Simulation summary

Within r2SCAN, RbNaRuO3 (C2/c) is found to have a hull distance of 57 meV per atom, an energy of cohesion of 4.19 eV per atom and a ρ of 4.74 g/cm3.
Within r2SCAN, trigonal Sr2ZnCoO2S2 (P3m1, No. 156) is found to have a shear modulus of 34.2 GPa, an elastic modulus (E) of 88.2 GPa, a lateral contraction ratio ν of 0.29, a ρ of 4.36 g/cm3, a bulk modulus (K) of 69.9 GPa and an elastic anisotropy (universal index) of 0.07.
Ti6CCl12 (P1) was studied in r2SCAN+U, where its effective electron mass in the c direction equals 6.5 m_0.
Within r2SCAN+rVV10, rhombohedral Ba3IrPt (R-3m, No. 166) (remark: metallic, and in good metals electrons carry most of the heat) is found to have a K/μ of 3.41, a longitudinal sound velocity of 2.12 km/s, a transverse speed of sound of 0.97 km/s, an average acoustic velocity of 1.09 km/s, a characteristic Debye temperature Θ of 95 K and a lower limit of lattice thermal conductivity of 0.19 W/(m K).
Within r2SCAN, tetragonal Mg4Ag3In (P4/mmm, No. 123) is found to have a Vzz(Mg) of -0.14 ×10²¹ V/m², a Mg-site field-gradient asymmetry parameter of 0.17, an unsigned quadrupole coupling constant (QCC) of Mg of 0.692 MHz, a Mg NQR frequency ν_NQR (highest line) of 0.206 MHz, a Vzz(In) of -0.27 ×10²¹ V/m² and an In-site field-gradient asymmetry parameter of 0.00.
monoclinic CsKOsBr6 (C2, No. 5) was studied in HSE06, where its calculated lowest direct bandgap equals 1.64 eV.
Y2ZrAl (Imm2) was studied in r2SCAN, where its 450 nm reflectance equals 58 %, its 550 nm reflectance equals 54 %, its 633 nm reflectance equals 53 % and its 650 nm reflectance equals 53 %.
La2Ni4GeP3 (P4mm) was studied in r2SCAN, where its La 5d orbital occupancy per atom equals 2.3, its La 4f orbital occupancy per atom equals 0.2, its band center ε_4f − EF of occupied La states equals -2.29 eV, its Ni 3d orbital occupancy per atom equals 8.9, its band center ε_3d − EF of occupied Ni states equals -2.17 eV and its Ge 4s orbital occupancy per atom equals 1.4.
The 99Ru Mössbauer spectrum of orthorhombic Y3RuPt2InSn2 (Amm2, No. 38) was studied in r2SCAN, where its Ru isomer shift δ (vs. Ru metal) equals -0.46 mm/s, its Ru Mössbauer quadrupole coupling constant e²qQ equals 0.80 mm/s, its Vzz(Ru) equals 10.3 ×10²¹ V/m² and its Ru-site field-gradient asymmetry parameter equals 0.08.
Within r2SCAN, orthorhombic GaNb2S4 (Imm2, No. 44) is found to have an imaginary part of the interband dielectric function at 3 eV of 13 and an imaginary part of the interband dielectric function at 5 eV of 12.
Within r2SCAN, monoclinic Zr2Ta4Sn3C3 (C2/c, No. 15) is found to have a cell volume per atom of 16.3 Å3/atom.
trigonal SrCaMgCl6 (P-31c, No. 163) was studied in r2SCAN+rVV10, where its unsigned quadrupole coupling constant (QCC) of Ca equals 0.819 MHz, its Ca NQR frequency ν_NQR (highest line) equals 0.176 MHz, its Vzz(Mg) equals -0.032 ×10²¹ V/m², its Mg-site field-gradient asymmetry parameter equals 0.00, its unsigned quadrupole coupling constant (QCC) of Mg equals 0.155 MHz and its Mg NQR frequency ν_NQR (highest line) equals 0.046 MHz.
Within r2SCAN, monoclinic ordered Sc0.125Al0.875N (Cm, No. 8) is found to have a bandgap pressure coefficient αP of 38.4 meV/GPa, a calculated derivative of the band gap with respect to ln V of -7.60 eV and a bulk modulus (K) of 198 GPa.
orthorhombic LiAuCm4O8 (Cmmm, No. 65) was studied in r2SCAN, where its largest sphere-integrated spin magnetisation equals 6.37 Bohr magnetons.
Within r2SCAN, rhombohedral Cs2CaPd3F12 (R-3m, No. 166) is found to have a calculated band gap of 0.00 eV.
tetragonal ScMnCu4In2 (P4/mmm, No. 123) was studied in r2SCAN, where its (ρλ)_max (worst transport axis) equals 16.7 ×10⁻¹⁶ Ω m² and its current spin polarization equals 2 %.
CeNiGe2 (Cmcm) was studied in r2SCAN, where its shear modulus equals 56.3 GPa, its elastic modulus (E) equals 141 GPa, its lateral contraction ratio ν equals 0.26, its ρ equals 7.65 g/cm3, its bulk modulus (K) equals 96.0 GPa and its elastic anisotropy (universal index) equals 0.13.
monoclinic La2Al2Ge3 (C2/m, No. 12) was studied in r2SCAN (remark: metallic, and in good metals electrons carry most of the heat), where its K/μ equals 1.86, its longitudinal sound velocity equals 4.71 km/s, its transverse speed of sound equals 2.64 km/s, its average acoustic velocity equals 2.93 km/s, its characteristic Debye temperature Θ equals 303 K and its lower limit of lattice thermal conductivity equals 0.67 W/(m K).
monoclinic Y4Fe3B6 (C2/m, No. 12) was studied in r2SCAN, where its average QTAIM charge of Y equals 1.38 e, its average QTAIM charge of Fe equals -0.53 e and its average QTAIM charge of B equals -0.66 e.
orthorhombic ordered W0.5Mo0.5Ni2 (Pmmm, No. 47) was studied in r2SCAN, where its cell volume per atom equals 12.1 Å3/atom.
orthorhombic FrAgPaS3 (Cmcm, No. 63) was studied in r2SCAN+rVV10, where its hull distance equals 48 meV per atom, its ρ equals 6.42 g/cm3 and its formation energy per atom including spin-orbit coupling equals -1.459 eV per atom.
La3MgAg2 (P4/mmm) was studied in r2SCAN, where its minimum lanthanum–silver bond distance d_min equals 3.28 Å and its minimum lanthanum–magnesium bond distance d_min equals 3.43 Å.
Within r2SCAN+rVV10, orthorhombic K2TlTe2 (Ibam, No. 72) is found to have a formation energy per atom of -0.82 eV per atom.
Within r2SCAN, orthorhombic Mg3RhGa (Cmcm, No. 63) is found to have a Vzz(Rh) of 0.13 ×10²¹ V/m², a Rh-site field-gradient asymmetry parameter of 0.63, a Vzz(Ga) of -13.8 ×10²¹ V/m², a Ga-site field-gradient asymmetry parameter of 0.12, an unsigned quadrupole coupling constant (QCC) of Ga of 56.9 MHz and a Ga NQR frequency ν_NQR (highest line) of 28.5 MHz.